Calculated properties

| compound | space group | case | theory | remark | result |
|---|---|---|---|---|---|
| bixbyite In2O3 | Ia-3 | W on In's site next to Zn on In's site | r²SCAN | - | pairing energy (W_In⁺³ + Zn_In⁻¹ ⇌ (W_In-Zn_In)⁺², energy cost of separating the pair) 1.46 eV |
| Ga2SiSe | I-42d | gallium vacancy, growth conditions giving the lowest defect formation energy | r²SCAN with HSE06 band edges | - | charge-state +3 formation energy (EF at the VB maximum) 2.61 eV; charge-state +2 formation energy (EF at the VB maximum) 2.29 eV; charge-state +1 formation energy (EF at the VB maximum) 1.99 eV; charge-state -1 formation energy (EF at the VB maximum) 2.72 eV; charge-state -2 formation energy (EF at the VB maximum) 4.16 eV; charge-state -3 formation energy (EF at the VB maximum) 5.80 eV |
| NaLuS2 | R-3m | interstitial Na | r²SCAN with HSE06 band edges | - | transition level ε(+1/0) measured from the VBM 3.23 eV; transition level ε(+1/0) measured down from the CBM 0.05 eV |
| Ba2ZnAs2(010) slab | Ibam | outermost layer Ba, subsurface As, from the bulk band edges | r²SCAN+rVV10 | - | electron affinity (EA) 2.0 eV |
| Gd0.375Y0.625TiO3 | Pnma | random substitutional alloy | HSE06 | - | theoretical band gap 2.1 eV |
| SrMgP3O2N5 | P21/c | carbon-for-oxygen substitution, lattice site 4e (0.21, 0.09, 0.13), growth environment where the defect forms most readily | r²SCAN with HSE06 band edges | - | charge-state +2 formation energy (EF at the VB maximum) 1.59 eV; charge-state +1 formation energy (EF at the VB maximum) 2.73 eV; charge-state -1 formation energy (EF at the VB maximum) 6.44 eV; charge-state -2 formation energy (EF at the VB maximum) 9.92 eV |
| Sr3Ag4Sb4 | Immm | (001) surface, ending in half a plane of SrSb2 over Sr | r²SCAN+rVV10 | - | surface energy 1.0 J m⁻² |
| 4H-SiC | P63mc | boron-for-carbon substitution neighboring a boron-for-carbon substitution | r²SCAN | - | pairing energy (B_C⁰ + B_C⁺¹ ⇌ (B_C-B_C)⁺¹, energy cost of separating the pair) 0.83 eV; pairing energy (B_C⁰ + B_C⁰ ⇌ (B_C-B_C)⁰, energy cost of separating the pair) 0.84 eV; pairing energy (B_C⁻¹ + B_C⁰ ⇌ (B_C-B_C)⁻¹, energy cost of separating the pair) 0.47 eV; pairing energy (B_C⁻¹ + B_C⁻¹ ⇌ (B_C-B_C)⁻², energy cost of separating the pair) -0.47 eV |
| Ba2CaRuO6(111) slab | Fm-3m | outermost layer Ba, subsurface 3 O and, on the other side, outermost layer Ca, subsurface Ba | r²SCAN | - | mean surface excess energy per unit area 1.16 J m⁻²; average isotropic surface stress (positive = tensile) 1.0 N/m |
| Ti3ZnN | Pm-3m | dilute Sc dopant | r²SCAN | it replaces Ti; with a chemical potential of -0.17 eV for the replaced atom | ΔH_sol (elemental solute reference) -0.15 eV |
| GaIrS(011) slab | Pmn21 | outermost layer half a layer of Ga, subsurface S, from the bulk band edges | r²SCAN | - | electron affinity (EA) 4.1 eV |
| fcc Rh | - | diffusion of rhodium-site tungsten via rhodium vacancies | r²SCAN | - | 3D migration energy barrier Em 2.27 eV; highest solute-jump saddle-point energy Esp 2.27 eV; Q (diffusion) 4.13 eV; vacancy formation energy (Evf) 1.81 eV; binding energy between a solute atom and a vacancy (positive if favourable) -0.06 eV |
| Th2Zn17-type Y2Co17(01-12) slab | - | outermost layer 2 Co, subsurface YCo and, on the other side, outermost layer YCo, subsurface 2 Co | r²SCAN | - | mean surface excess energy per unit area 2.22 J m⁻²; average isotropic surface stress (positive = tensile) 1.4 N/m |
| Sr6ZrO8(210) slab | Fm-3m | outermost layer ZrO2 (out of Sr2ZrO2), subsurface O, from the bulk band edges | r²SCAN | - | electron affinity (EA) 0.7 eV |
| Ruddlesden-Popper Sr3Fe2O6(001) slab | I4/mmm | outermost layer O, subsurface Sr | r²SCAN+U | - | surface energy 0.8 J m⁻² |
| CeHf3O8 | P-1 | pair of Ce_Hf and Hf_Ce antisite defects, charge: 0 | r²SCAN | - | swap energy ΔE_swap for two nearby atoms -0.16 eV |
| Cu2InAlS4 | I-4 | hole trapped by its own lattice distortion | r²SCAN | no self-trapped carrier was found | trapping energy 0.00 eV |
| MgGa2SnAs4 | I-42m | (001) surface, ending in half a plane of Ga over 2 As | r²SCAN+rVV10 | - | isotropic surface stress f (tensile positive) -0.1 N/m |
| BaSn2Sb2 | R-3m | - | r²SCAN+rVV10 | - | shortest Sn–Sb bond length 2.97 Å; shortest Ba–Sb bond length 3.47 Å |
| HgRh2Se4 | Fd-3m | mercury vacancy | r²SCAN with HSE06 band edges | further charges may be stable | zero-phonon line (ZPL) for hole capture at q = -2 0.60 eV; E_rel (h⁺ capture at q = -2) 0.05 eV; luminescence peak if a centre of charge -2 captures a hole radiatively 0.55 eV; free-to-bound emission linewidth at 300 K (hole capture in charge state -2) 0.12 eV |
| Fe3Ga4 | C2/m | pair of Fe_Ga and Ga_Fe antisite defects, charge: 0 | r²SCAN | - | swap energy ΔE_swap for two nearby atoms 1.03 eV |
| Y3Mg3PdGa2 | P-62m | (10-10) surface, ending in Y over Ga | r²SCAN | - | outward shift δz of outer Y atoms with respect to mid-slab -0.15 Å |
| TiSn3O8 | Immm | Ti vacancy, in the growth that favours it most | r²SCAN with HSE06 band edges | further charges may be stable | formation energy with the Fermi level at midgap 8.07 eV |
| monoclinic Ga2O3 | - | indium-for-gallium substitution neighboring a sulfur-for-oxygen substitution | HSE06 | In_Ga–S_O(+4) may not be converged; shallow levels aren't counted | highest stable q 4 e |